Calculated properties

r²SCAN+SOC predicts that YRu2CP(100) (Cmcm) (7.5 Å thick layer) (remark: doubtful: it includes the strain energy of another functional's geometry) has a specific surface energy of 2.20 J m-2.